MS2 predicts that a freestanding sheet of MnI₂ (remark: doubtful) has an electron effective mass of 0.97 m_e.
PBE predicts that Ti2PN in P4/mmm (at 6 GPa) has a density of states within about 0.2 eV of the Fermi level of 0.554 states/eV per atom and a mean Fermi velocity of 5.303 10⁵ m/s.
HSE06@PBE gives Sn₄S₂TeSe in Pm (-2.4% isotropic strain within the (001) plane) a calculated band gap of 0.44 eV.
PET-OMat-S (machine-learned potential) gives In2AlN3 in Cmc21 (-2.4% biaxial strain in the (100) plane) an energy relative to the unstrained cell of 13.06 meV/atom and a mean in-plane stress, positive in tension of -6.164 GPa.
PET-OMAD-S (machine-learned potential) predicts that tetragonal TiPbO₃ (uniaxial [100] strain of +3%, laterally clamped) has a lowest optical phonon at the zone centre (negative if imaginary) of 70.23 cm⁻¹.
PBE gives InAlO₃ in R3̄c a hole mass (harmonic mean over directions) of 1.809 m_e, a shear modulus (Hill average) of 70.89 GPa, a Young's modulus (Hill average) of 188.0 GPa, an elastic constant C11 of 309.2 GPa and an elastic constant C12 of 209.6 GPa.
PBEsol predicts that Cu2ScGaO4 in P-3m1 has a shear modulus (Hill average) of 50.15 GPa, a Young's modulus (Hill average) of 135.7 GPa, an elastic constant C11 of 215.7 GPa, an elastic constant C12 of 80.70 GPa and an elastic constant C13 of 109.0 GPa.
GW (G0W0 from PBE) gives AlGaIn₂O₆ in P6̄m2 (+1% (0001) biaxial strain, out-of-plane dimension fixed) a calculated smallest direct gap of 3.514 eV.
PBE gives VO₂(B) in C2/m a formation energy of -2.39 eV/atom. Experimentally, VO2 (α, P21/c) has a formation enthalpy of -2.465 eV/atom (298 K).
PBEsol predicts that NbAlO₄ in P4̄m2 (remark: doubtful) has an electron effective mass of 0.70 m_e.
PBE gives a freestanding sheet of Sb₃GaSe₄Te₂ (ε_biax = +3% in plane) an energy relative to the unstrained cell of 5.822 meV/atom and a mean in-plane stress, positive in tension of 1.006 N/m.
r2SCAN gives GaPO4 in I-4 (+3.6% uniaxial strain along [110], other dimensions held) an electron effective mass of 0.56 m_e.
PBE predicts that cubic perovskite CsCaF3 in Pm-3m (+2% biaxial strain in the (001) plane) has an electron effective mass of 0.46 m_e.
LDA gives TaMoPt2Se8 in P-6m2 a density of states within about 0.4 eV of the Fermi level of 0.546 states/eV per atom.
r2SCAN gives Na₃F₂Cl in C2/c an electron effective mass of 0.50 m_e.
LAK predicts that NbFeCaBaO₆ in F4̄3m (remark: not the ground state) has a magnetic moment of 0.50 μB/atom.